At the DFT-r2SCAN level, the Zn$_2$SiO$_4$-II(1 1 0) surface (outermost layer O, subsurface O and Zn) shows a specific surface energy of 1.11 J m⁻². According to DFT-r2SCAN, a neutral zinc vacancy in orthorhombic Pd$_2$Zn (space group No. 62) (Zn-rich regime) has an E$_f$ (unrelaxed) of 2.48 eV and a variation of the total magnetic moment of 0.0 μ_B.